{"compound": "cubic Li3Bi", "method": "r2SCAN meta-GGA", "mean atomic volume [Å³/atom]": 18.8}